Simulation summary

Within harmonic transition-state theory on rev-vdW-DF2, the reaction Rh(C2H4)2(Cp)* + O* → Rh(C2H4)2* + cyclo[CH(O)CHCHCHCH]* on Rh(100) (remark: this method missed its lab check on barriers; an adsorbate's ring lies on the surface, and has nearly left its metal; the saddle is only one stage's, and another may be higher; DFT didn't follow the whole path) is found to have a log10 of the forward rate constant in s⁻¹ at 200 °C, per site at unit coverages of -1.6, a log10 of the forward rate constant in s⁻¹ at 300 °C, per site at unit coverages of 0.7 and a log10 of the forward rate constant in s⁻¹ at 400 °C, per site at unit coverages of 2.3.

CH3CH2OH(ads) → CH3CHOH(ads) + H(ads) on Mo(110) at a N(CH3)2 precoverage of 4.5 nm⁻² (in-plane cell area 1.12 nm²) was studied in harmonic transition-state theory on r²SCAN+rVV10//rev-vdW-DF2 (remark: the same calculation in rev-vdW-DF2 missed its lab check on clean surfaces' barriers; the layer rearranges into a higher form than its reference, and a lower one may exist), where its log10 k_fwd (s⁻¹) at 200 °C equals 5.3, its log10 k_fwd (s⁻¹) at 300 °C equals 6.3, its log10 k_fwd (s⁻¹) at 400 °C equals 7.1, its log10 of the reverse rate coefficient in s⁻¹ per surface site at 300 °C, for unit coverages of the reacting species equals 3.7 and its decadic logarithm of the reactive sticking coefficient at 300 °C in the absence of blocking by the layer equals -6.6.

Within harmonic transition-state theory on rev-vdW-DF2, the loss of one O atom from adsorbed CCCH2CH2CH(O)CO to the Ir(100) surface, leaving CCCH2CH2CH(C)O* and O* (remark: this method missed its lab check on barriers) is found to have a log10 k_fwd (s⁻¹) at 200 °C of 0.2, a log10 k_fwd (s⁻¹) at 300 °C of 2.3, a log10 k_fwd (s⁻¹) at 400 °C of 3.8 and a log10 of the reverse rate coefficient in s⁻¹ per surface site at 300 °C, for unit coverages of the reacting species of 2.6.

Within harmonic transition-state theory on r²SCAN+rVV10//rev-vdW-DF2, the reaction (CH3)2NNH2* → N(CH3)2* + NH2* on Ru(0001) precovered with 1.3 dmpd per nm² (1.59 nm² cell, dmpd: 2,4-dimethylpentadienyl) (remark: the same calculation in rev-vdW-DF2 missed its lab check on clean surfaces' barriers; may be too fast, as any rise to the separated fragments isn't counted) is found to have a log10 k_fwd (s⁻¹) at 200 °C of 9.0, a log10 k_fwd (s⁻¹) at 300 °C of 9.7 and a log10 k_fwd (s⁻¹) at 400 °C of 10.3.